With HSE06, we obtain for CdMgGe<sub>2</sub>P<sub>3</sub>As (P1) a calculated electronic band gap of 1.93 eV.
With PBEsol, we obtain for In<sub>2</sub>YNaBr<sub>6</sub> (R3) a calculated electronic band gap of 3.16 eV.
With RS-DDH, we obtain for AgBO<sub>2</sub> (C2/c) a calculated electronic band gap of 4.28 eV.
With PBEsol, we obtain for AlGa<sub>2</sub>P<sub>2</sub>Sb (I-4m2) (at a pressure of 4.5 GPa) a calculated electronic band gap of 0.52 eV.